Simulation summary

We ran TM on SrBaPCl (R3m) and found that its ΔEf is -1.8 eV/atom.

We ran DFT (PBEsol) on Sr₄Li₄AsPBi₂ (P6̄m2) and found that its ΔEf is -0.9 eV/atom.

We ran PET-MAD-S 1.6 (machine-learned potential) on calcium lanthanum iridium arsenide (CaLaIr₄As₄) (P4/mmm) and found that its ΔEf is -0.7 eV/atom.

When CuKCsBrCl₆ (P4₂/mmc) is calculated with DFT (PBEsol), the ΔEf is -1.1 eV/atom.